{"formula": "α-quartz SiO2", "sg": "P3221", "case": "As on Si's site next to interstitial H, charge 0", "xc": "DFT (r2SCAN)", "Bader charge of one O atom 1.3 Å from the defect center [e]": -1.41, "Bader charge of one O atom 1.7 Å from the defect center [e]": -1.39, "Bader charge of one O atom 1.8 Å from the defect center [e]": -1.38, "Bader charge of one O atom 2.0 Å from the defect center [e]": -1.50, "Bader charge of one Si atom 2.9 Å from the defect center [e]": 3.23, "Si Bader charge (mean of 2 atoms, 3.2 Å from defect centre) [e]": 3.22}
{"formula": "otherwise hydrogen-terminated Si(110) surface", "case": "band of the symmetric Si-Cl stretch of Cl bonded to Si (one mode per cell) at the reacting site after the step SiH2Cl2(g) → SiHCl2* + H* (at two bonded surface atoms (bare Ge and bare Ge)), cell covering 1.3 square nanometres", "xc": "rev-vdW-DF2", "remark": "not checked against measurements; the product may have lower forms", "I_IR per cell (E ⊥ surface) [km/mol]": 37}
{"formula": "β-N₄Si₃", "sg": "P6₃/m, #176", "case": "Ta replacing Si", "xc": "DD-RSH-CAM", "remark": "this charge state isn't settled", "minimum Ta–N interatomic distance in charge state -2 [angstrom]": 1.99, "Δr(Ta) from the lattice site, q = -2 [angstrom]": 0.40, "minimum Ta–N interatomic distance in charge state -4 [angstrom]": 1.81, "Δr(Ta) from the lattice site, q = -4 [angstrom]": 0.76, "minimum Ta–N interatomic distance in charge state -5 [angstrom]": 1.85, "Δr(Ta) from the lattice site, q = -5 [angstrom]": 0.64}
{"formula": "gaseous BH2(NHtBu)", "case": "name: (tert-butylamino)borane", "xc": "ωB97M-V//ωB97X-D3(BJ)", "N 2p weight in the hole orbital created by vertical ionization [%]": 60, "C 2p weight in the hole orbital created by vertical ionization [%]": 19, "B 2p weight in the hole orbital created by vertical ionization [%]": 15, "rms radius of the hole orbital for vertical ionization [angstrom]": 1.6}
{"formula": "N,N'-di-tert-butylacetamidine adsorbed on bare Cu(111)", "case": "coverage 0.67 per nm², intact", "xc": "r2SCAN+rVV10", "remark": "this method missed its lab check", "electronic adsorption energy ΔE_ads, exothermic negative [eV]": -1.07}
{"formula": "the aqueous half-reaction [VOF4(H2O)]⁻ + e⁻ ⇌ [VOF4]²⁻ + H2O", "xc": "ωB97M-V/SMD//B3LYP-D4 with no outer waters and a literature proton hydration energy", "remark": "this method missed its lab check; the method's mean absolute error on like measurements is 0.49 V", "E⁰ vs. standard hydrogen electrode [V]": 0.82}
{"formula": "SiN(C(CH3)(NCH(CH3)2))(CH(CH3)2) adsorbed on Ni-terminated δ-Ni2Si(100) (axes b < a < c)", "xc": "rev-vdW-DF2", "remark": "this method missed its lab check; the surface itself rearranges", "formation energy (gas-phase reference states: CH₄, NH₃, SiH₄, H₂) [eV]": 4.10}
{"formula": "In-Zn-O in the amorphous phase (In:Zn at. ratio 1:3)", "case": "O atom (bonded to 2 In and 2 Zn; 2.94 Å from the defect) at an O vacancy holding one H (charge -1; as H on metal; the missing O was bonded to 1 In and 3 Zn; nearest metals Zn at 1.9 Å, Zn at 2.0 Å, Zn at 2.1 Å, In at 2.1 Å and Zn at 3.0 Å)", "xc": "DFT (r2SCAN)", "remark": "such values missed their lab check; a learned potential made the glass; it may ionize in a larger cell; metals trap two of the electrons, and in HSE06 such forms are almost never as stable as charge +1", "nuclear quadrupole coupling constant C_Q of ¹⁷O [MHz]": -3.51, "electric field gradient asymmetry parameter": 0.25}
{"formula": "amorphous InGaZn₄O₇ with an amorphous Al₂O₃ overlayer", "case": "O vacancy (charge +2; 5.1 Å into the amorphous Al2O3 from the interface; nearest its centre are Al at 1.8 Å, O at 1.9 Å and O at 2.1 Å) in a stack", "xc": "PBEsol on HSE06 geometries", "remark": "atoms' shifts narrowly missed their lab check; one small model of the interface; includes a wider rearrangement of the stack", "change in O 1s binding energy on introducing the defect (initial-state model, single atom, lower in value of 2 kinds of site 2.8 Å from the defect centre) [eV]": 0.71, "change in O 1s binding energy on introducing the defect (initial-state model, single atom, higher in value of 2 kinds of site 2.8 Å from the defect centre) [eV]": 0.97, "defect-induced initial-state O 1s CLS of a single atom at 3.0 Å from the centre of the defect [eV]": 0.84, "defect-induced initial-state O 1s CLS of a single atom at 3.2 Å from the centre of the defect [eV]": 0.30, "change in O 1s binding energy on introducing the defect (initial-state model, single atom, lower in value of 2 kinds of site 3.3 Å from the defect centre) [eV]": 0.59, "change in O 1s binding energy on introducing the defect (initial-state model, single atom, higher in value of 2 kinds of site 3.3 Å from the defect centre) [eV]": 0.99}
{"formula": "ZrO₂:(Ba,Nb) in the polar Pca2₁ phase, on 3.12% and 6.25% of cation sites respectively", "case": "unstressed, disorder represented by a single Zr₂₉Nb₂BaO₆₄ quasirandom cell", "xc": "hybrid DFT (HSE06)", "remark": "not checked against measurements", "average high-frequency dielectric constant ε_∞": 4.74}
{"formula": "Ti(N(CH3)2)4 adsorbed on Si-terminated C49-TiSi2(021) (axes a < c < b)", "xc": "optB88-vdW//rev-vdW-DF2", "remark": "the same calculation in rev-vdW-DF2 missed its lab check", "adsorbate binding energy (negative = attractive) [eV]": -1.80, "reaction energy to form it from solid titanium and gaseous CH₄, NH₃ and H₂ [eV]": 3.66}
{"formula": "bare Mo(110)", "case": "C atom (in CH3; bonded to 3 H, and to 3 Mo of the surface) of the adsorbed product of the step Pt(MeCp)Me3 → Pt(MeCp)Me2* + Me*, coverage 0.89 per nm²", "xc": "r2SCAN ΔSCF on r2SCAN+rVV10 geometries", "remark": "its lab check passed, but had no case like this; the product may have lower forms", "C 1s BE (vs. E_F, one-point calibration to experiment) [eV]": 284.12}
{"formula": "hydroxylated monoclinic HfO₂ (-111) facet with 2.3 terminal OH and 2.3 μ-OH groups per nm²", "case": "O atom (bonded to C, and to Hf of the surface) of intact adsorbed EtCOOH, at a coverage of 0.76/nm²", "xc": "HSE06 ΔSCF on r2SCAN+rVV10 geometries", "remark": "its lab check passed, but had no case like this; at best metastable, as a reacted form is lower", "E_B(O 1s) (adsorbate-free surface E_vac = 0, calibrated to one experimental line) [eV]": 537.43, "O 1s binding energy shift relative to the substrate peak [eV]": 2.24}
{"formula": "reaction Ir(MeCp)(cod)* → Ir(cyclo[C(CH2)CHCHCHCH])(cod)* + H* on Ir(111) precovered with 1.2 (MeCp) per nm²", "case": "1.61 nm² cell, cod: 1,5-cyclooctadiene", "xc": "rev-vdW-DF2", "remark": "this method missed its lab check on clean surfaces' barriers; any barrier to entering the layer is left out", "transition-state energy relative to the gas-phase reactant [eV]": -0.29}
{"formula": "V_O near the orthorhombic Hf₀.₅Zr₀.₅O₂(100)/amorphous SiO₂ interface", "case": "in orthorhombic Hf₀.₅Zr₀.₅O₂, 1.8 Å from interface 2, at a mixed 1Hf/2Zr coordinated site", "xc": "HISS", "remark": "one site in one model; the same calculation in HSE06 missed its lab check", "defect charge transition energy (+1/0) above the valence band edge of orthorhombic Hf₀.₅Zr₀.₅O₂ [eV]": 4.68, "defect charge transition energy (0/-2) above the valence band edge of orthorhombic Hf₀.₅Zr₀.₅O₂ [eV]": 5.76}
{"formula": "zircon-type O₄SiZr", "case": "Gd replacing Si", "xc": "DFT (r2SCAN)", "minimum Gd–O interatomic distance in charge state -1 [angstrom]": 2.07, "Δr(Gd) from the lattice site, q = -1 [angstrom]": 0.71}
{"formula": "gas-phase oxidative addition RhCp + H2O → RhHCp(OH)", "xc": "transition-state theory with Eckart tunneling on PBE0-D3(BJ)//ωB97X-D3(BJ)", "remark": "the same calculation in ωB97M-V missed its lab check on rates; needs a change of spin, so may be far slower; may be far slower at low pressure", "log10 of the high-pressure-limit rate constant (cm³ molecule⁻¹ s⁻¹) for the singlet pathway at 100 °C": -17.1, "log10 of the high-pressure-limit rate constant (cm³ molecule⁻¹ s⁻¹) for the singlet pathway at 200 °C": -16.3, "log10 of the high-pressure-limit rate constant (cm³ molecule⁻¹ s⁻¹) for the singlet pathway at 300 °C": -15.7, "log10 of the high-pressure-limit rate constant (cm³ molecule⁻¹ s⁻¹) for the singlet pathway at 400 °C": -15.3}
{"formula": "amorphous Al2O3 with 7.2 OH per nm²", "case": "inhibitor layer of acetylacetone (enol) (bound by Hacac + OH* → C5H7O2* + H2O), 1.11 nm² cell", "xc": "rev-vdW-DF2//r2SCAN+rVV10", "remark": "r2SCAN+rVV10 missed its lab check on layers' densities and losses; one patch of a glass that a learned potential made; the slab has a lower form", "ΔE per molecule added, θ = 0 → 0.9 nm⁻² [eV]": -0.56, "ΔE per molecule added, θ = 0.9 → 1.8 nm⁻² [eV]": -0.52, "ΔE per molecule added, θ = 1.8 → 2.7 nm⁻² [eV]": 0.08, "ΔE per molecule added, θ = 2.7 → 3.6 nm⁻² [eV]": 0.20, "ΔE per molecule added, θ = 3.6 → 4.5 nm⁻² [eV]": 1.14}
{"formula": "Ta", "sg": "Im-3m, #229", "case": "free-standing 0.47 nm thick (110) film, number of atomic layers: 2, T: 300 K, transport axis: [001]", "xc": "PBEsol + non-self-consistent spin-orbit coupling on rescaled r2SCAN geometries", "remark": "not checked against measurements", "width-normalized ballistic conductance [G₀/nm]": 13.2, "ballistic conductance per unit cross-sectional area [×10¹⁵ S/m²]": 2.21, "per-area ballistic conductance ratio (G/A)/(G/A)_bulk": 1.18, "CRTA conductivity divided by the bulk value at identical τ": 1.17}
{"formula": "hydrogenated amorphous carbon (a-C:H, 36 at.% H, C₉₆H₅₄ cell)", "case": "one H2 molecule", "xc": "r2SCAN+rVV10", "remark": "not checked against measurements; the glass is a bond-switching model", "insertion energy at the most favorable site (from the gas phase, negative when bound, median across 5 cells) [eV]": -0.13, "ZPE-corrected solution energy at the most stable site (relative to the free gas, negative if bound, median of 5 cells) [eV]": -0.09}
{"formula": "B₂Ir₅Mg₂Ti", "sg": "P4/mbm, #127", "case": "structure optimized with r2SCAN", "xc": "hybrid DFT (HSE06)", "ρλ along the a axis at constant λ [×10⁻¹⁶ Ω m²]": 29.5, "ρ₀λ product along c (constant mean free path approximation) [×10⁻¹⁶ Ω m²]": 14.6, "ρλ product (constant mean free path, from the direction-averaged conductivity) [×10⁻¹⁶ Ω m²]": 22.0}
{"formula": "LiPd", "sg": "P-6m2, #187", "case": "(0001) single crystal, in-plane transport perpendicular to [11-20], fully diffuse surface scattering (p = 0)", "xc": "r2SCAN + a Boltzmann size-effect model", "remark": "not checked against measurements; its bulk resistivity comes from a calculation that missed its lab check", "ρ(295 K) of a square wire, w = h = 5 nm [μΩ·cm]": 19.2, "ρ(295 K) of a square wire, w = h = 10 nm [μΩ·cm]": 10.6, "ρ(295 K) of a square wire, w = h = 20 nm [μΩ·cm]": 6.27}
{"formula": "In-Zn-O in the amorphous phase (In:Zn at. ratio 1:2)", "case": "O atom (neighbours Zn at 1.95 Å (which has 4 O), Zn at 2.00 Å (4 O), In at 2.20 Å (4 O), In at 2.23 Å (6 O); 3.61 Å from the defect) at an O vacancy (charge +1; the missing O was bonded to 2 In and 2 Zn; nearest metals In at 1.8 Å, Zn at 2.0 Å, In at 2.6 Å, Zn at 3.0 Å and Zn at 3.0 Å)", "xc": "HSE06 on r2SCAN geometries", "remark": "a learned potential made the glass; this form is never the stable one in HSE06", "integrated s spin density within the atom's PAW sphere [electrons]": 0.005, "p spin population ρ_p inside the atom's PAW sphere [electrons]": 0.069}
{"formula": "Si₃₂P₄O₇₄ supercell representing PSG with Si/P = 8", "case": "reaction P-O + HF → P-F + H-O of one molecule with one P-O bond, at one 1.58 Å bond picked for a low transition state, with the attacked P bonded to 4 O, and the leaving O to 1 P and 1 Si at an angle of 137° to the bond, at the transition state", "xc": "r2SCAN+rVV10", "remark": "the glass is a bond-switching model; other bonds change too; the highest of 2 saddles; the H passes by way of another atom; a higher saddle may lie on the way", "imaginary wavenumber ν̃‡ with the spectator glass atoms fixed [cm⁻¹]": 57, "P···O separation of the attacked centre and the leaving atom [angstrom]": 2.24, "r(P_attacked–F_molecule) [angstrom]": 1.57, "distance of the transferred hydrogen atom from the molecule's fluorine atom [angstrom]": 3.17, "distance d(O–H) between the leaving and transferred atoms [angstrom]": 1.67}